Computed values

At the HSE06 + Boltzmann transport with a constant mean free path level, spinel nickel cobalt sulfide (DFT-r2SCAN optimised crystal structure) (remark: the same calculation in r2SCAN missed its lab check) shows an ordinary RH at 295 K (low-field limit, negative if electron-like) of -3.16 ×10⁻¹⁰ m³/C.
According to ωB97M-V//r²SCAN+rVV10, the reaction PH2* → PH* + H* (decomposition of an adsorbed fragment; the group's H moves to a surface Si atom that is two bonds from its site) at two neighbouring atoms of a step's edge (Si-PH2 and bare Si) on H-precovered 4H-SiC(000-1) surface with bilayer steps, bare only where the reaction needs open sites (surface cell area 2.62 nm²) (remark: r2SCAN+rVV10 missed its lab check on barriers) has a barrier height of 0.52 eV and a reverse barrier of 0.93 eV.
At the CCSD(T)//ωB97X-D3(BJ) level, dissociative electron capture by gaseous TiO(OH) to give Ti(OH) + O⁻ (remark: not checked against measurements; some of this molecule's thresholds have a large triples correction; a ground state's spin is unsure) shows a thermodynamic threshold energy at 0 K of 5.75 eV.
According to HSE06-D3(BJ)//r²SCAN+rVV10, the reaction Al(acac)* + 2 F* → Al vacancy + AlF2(acac)(g) at a top Al atom (originally bonded to 2 O and 2 F) on amorphous-phase Al2O3, θ(F) = 7.2 nm⁻² (surface unit cell of 1.11 nm²) (remark: not checked against measurements; one patch of a glass that a learned potential made; the surface is metastable, as it has a lower form) has an E_des(etch product) of 2.78 eV.
According to PBE0-D3(BJ) on r²SCAN+rVV10 geometries, the reaction Si-H + NH3 → Si-NH2 + H2 of one molecule with one Si-H bond in amorphous Si44N62H26 (a model of SiN:H at 20 at.% H concentration) (mean of representative bonds, n = 3) (remark: barely checked against measurements; the glass is a bond-switching model; probably about 0.2 eV too low, to judge by coupled cluster on molecules; at some sites it includes a lasting rearrangement of the glass) has a ΔE‡ (relative to the separated gas molecule and glass) of 1.79 eV.
According to RPBE//rev-vdW-DF2, adsorbed layer of P atoms on Si-terminated CoSi2(111) (1.12 nm² surface supercell) (remark: not checked against measurements) has an average formation energy per adsorbed species at 16.1 per square nanometre, relative to PH3 and H2 in the gas phase of -0.08 eV.
At the r²SCAN+rVV10 level, the reaction Hf(NMe2)4 → C8H23HfN4* + H* (by C-H scission; Hf(NMe2)4 = tetrakis(dimethylamido)hafnium) at a full inhibitor layer of acetylacetone (enol) (bound by Hacac → C5H7O2* + ½ H2; 2.7 per nm²), less one molecule per cell, on clean copper (111) surface (1.48 nm² surface unit cell) (remark: not checked against measurements; the inhibitors move aside, over an unknown barrier) shows an ETS − E(separated reactants) of -0.08 eV and a transition-state energy relative to the adsorbed state of 1.18 eV.
According to DFT-r2SCAN, AgO (silver(II) oxide) (space group P4_2/mmc) (DFT-r2SCAN optimised crystal structure) has a ρ₀λ product along a (constant mean free path approximation) of 22.0 ×10⁻¹⁶ Ω m², a ρ₀λ product along c (constant mean free path approximation) of 12.6 ×10⁻¹⁶ Ω m² and a resistivity-mean free path product ρλ in the constant-λ approximation (from the orientationally averaged conductivity) of 17.6 ×10⁻¹⁶ Ω m².